DFT results

Within HSE06 hybrid DFT, Mg2In2I3BrCl2 (space group Fmmm) (remark: doubtful: the cell and its end members may not have kept one structure) is found to have a mixing energy relative to MgInBr2Cl and MgInI2Cl in the P4/mmm structure of 5.311 meV atom⁻¹.

Within TPSSh, In2Mg2IBr3Cl2 (space group Fmmm) (remark: doubtful: the cell and its end members may not have kept one structure) is found to have a mixing energy relative to MgInBr2Cl and MgInI2Cl in the P4/mmm structure of 6.568 meV atom⁻¹.